high-temperature clinoenstatite (magnesium metasilicate) / r²SCAN / r.m.s. amplitude of vibration of oxygen parallel to the a axis at 298 K 0.079 Å / O rms displacement from equilibrium along b, ⟨u_b²⟩^(1/2), at 298 K 0.085 Å / root mean square atomic displacement (O, ∥ c, 298 K) 0.076 Å
plutonium pentafluoride (PuF₅) (No. 87) / r2SCAN+rVV10 / root mean square atomic displacement (Pu, ∥ c, 298 K) 0.082 Å / 298 K rms displacement ⟨u_⊥c²⟩^(1/2) of plutonium atoms 0.134 Å / root mean square atomic displacement (F, ∥ c, 298 K) 0.153 Å / 298 K rms displacement ⟨u_⊥c²⟩^(1/2) of fluorine atoms 0.164 Å
ZnLa₂O₄ (No. 62) / r²SCAN / r.m.s. amplitude of vibration of lanthanum parallel to the a axis at 298 K 0.073 Å / La rms displacement from equilibrium along b, ⟨u_b²⟩^(1/2), at 298 K 0.070 Å / root mean square atomic displacement (La, ∥ c, 298 K) 0.085 Å / r.m.s. amplitude of vibration of zinc parallel to the a axis at 298 K 0.090 Å / Zn rms displacement from equilibrium along b, ⟨u_b²⟩^(1/2), at 298 K 0.114 Å / root mean square atomic displacement (Zn, ∥ c, 298 K) 0.080 Å
CrSbS3 (Pnma) / r2SCAN+rVV10 / r.m.s. amplitude of vibration of sulfur parallel to the a axis at 298 K 0.095 Å / S rms displacement from equilibrium along b, ⟨u_b²⟩^(1/2), at 298 K 0.085 Å / root mean square atomic displacement (S, ∥ c, 298 K) 0.091 Å
TiCr₂S₄ (No. 12) / r²SCAN / r.m.s. amplitude of vibration of sulfur parallel to the a axis at 298 K 0.079 Å / S rms displacement from equilibrium along b, ⟨u_b²⟩^(1/2), at 298 K 0.075 Å / root mean square atomic displacement (S, ∥ c, 298 K) 0.074 Å
La₂NI₃ (No. 12) / r2SCAN+rVV10 / r.m.s. amplitude of vibration of lanthanum parallel to the a axis at 298 K 0.114 Å / La rms displacement from equilibrium along b, ⟨u_b²⟩^(1/2), at 298 K 0.104 Å / root mean square atomic displacement (La, ∥ c, 298 K) 0.108 Å / r.m.s. amplitude of vibration of nitrogen parallel to the a axis at 298 K 0.119 Å / N rms displacement from equilibrium along b, ⟨u_b²⟩^(1/2), at 298 K 0.122 Å / root mean square atomic displacement (N, ∥ c, 298 K) 0.112 Å
C4H12Cl2FeO4 (P21/c) / r2SCAN+rVV10 / r.m.s. amplitude of vibration of chlorine parallel to the a axis at 298 K 0.156 Å / Cl rms displacement from equilibrium along b, ⟨u_b²⟩^(1/2), at 298 K 0.117 Å / root mean square atomic displacement (Cl, ∥ c, 298 K) 0.146 Å
Hf2Se3S (Pmn21) / r2SCAN+rVV10 / r.m.s. amplitude of vibration of sulfur parallel to the a axis at 298 K 0.083 Å / S rms displacement from equilibrium along b, ⟨u_b²⟩^(1/2), at 298 K 0.089 Å / root mean square atomic displacement (S, ∥ c, 298 K) 0.096 Å
NiFe2(PO4)3 (R-3c) / r2SCAN+U / root mean square atomic displacement (Ni, ∥ c, 298 K) 0.069 Å / 298 K rms displacement ⟨u_⊥c²⟩^(1/2) of nickel atoms 0.086 Å / root mean square atomic displacement (Fe, ∥ c, 298 K) 0.067 Å / 298 K rms displacement ⟨u_⊥c²⟩^(1/2) of iron atoms 0.075 Å / root mean square atomic displacement (P, ∥ c, 298 K) 0.078 Å / 298 K rms displacement ⟨u_⊥c²⟩^(1/2) of phosphorus atoms 0.066 Å
ordered CuGa₀.₅Al₀.₅Se₂ (No. 121) / r²SCAN / root mean square atomic displacement (Cu, ∥ c, 298 K) 0.128 Å / 298 K rms displacement ⟨u_⊥c²⟩^(1/2) of copper atoms 0.127 Å / root mean square atomic displacement (Ga, ∥ c, 298 K) 0.098 Å / 298 K rms displacement ⟨u_⊥c²⟩^(1/2) of gallium atoms 0.098 Å / root mean square atomic displacement (Al, ∥ c, 298 K) 0.099 Å / 298 K rms displacement ⟨u_⊥c²⟩^(1/2) of aluminum atoms 0.095 Å
β-chromium(III) phosphate / r2SCAN+U / r.m.s. amplitude of vibration of oxygen parallel to the a axis at 298 K 0.071 Å / O rms displacement from equilibrium along b, ⟨u_b²⟩^(1/2), at 298 K 0.071 Å / root mean square atomic displacement (O, ∥ c, 298 K) 0.071 Å
Ba₄RbSb₃O (No. 140) / r2SCAN+rVV10 / root mean square atomic displacement (Rb, ∥ c, 298 K) 0.212 Å / 298 K rms displacement ⟨u_⊥c²⟩^(1/2) of rubidium atoms 0.124 Å / root mean square atomic displacement (Ba, ∥ c, 298 K) 0.112 Å / 298 K rms displacement ⟨u_⊥c²⟩^(1/2) of barium atoms 0.119 Å / root mean square atomic displacement (Sb, ∥ c, 298 K) 0.119 Å / 298 K rms displacement ⟨u_⊥c²⟩^(1/2) of antimony atoms 0.113 Å